Simulation summary

Crystal & Space group & Case & Functional & Remark & Defect–dislocation binding energy at midgap E$_F$, q = 0 at the core and q = -2 in the bulk, positive for attraction [eV] & Defect–dislocation interaction energy at defect charge q = +1, with attraction counted as positive [eV] & Defect–dislocation interaction energy at defect charge q = 0, with attraction counted as positive [eV] & Defect–dislocation interaction energy at defect charge q = -1, with attraction counted as positive [eV] & Defect–dislocation interaction energy at defect charge q = -2, with attraction counted as positive [eV] \\
\hline
carborundum (SiC) & No. 186 & substitutional Mg on the Si site at a pure-edge threading dislocation (b = a), 4H stacking, [0001] line with b = 1/3⟨11-20⟩, glide on (1$\bar{1}$00), lowest-energy reconstruction found for the core, single defect per 10.1 Å length of dislocation & HSE06 on r2SCAN geometries & the same calculation in r2SCAN missed its lab check in Si; may not be converged with the cell's size; a better reconstructed core would probably bind less & 3.50 & 5.54 & 4.82 & 3.56 & 2.98 \\